Simulation summary

When CdPb$_{4}$S$_{5}$ (space group I4/mmm) (under uniaxial strain of +2% in the [100] direction, other dimensions fixed) is calculated with PBEsol, the hole effective mass (harmonic mean over directions) is 0.219 m_0, the strain energy E$_{s}$ is 2.620 meV per atom and the uniaxial stress (tension positive) is 1.788 GPa.
We ran GLLB-SC on Zr$_{3}$GeO$_{8}$ (space group I$\bar{4}$2m) (remark: doubtful) and found that its hole effective mass (harmonic mean over directions) is 2.436 m_0.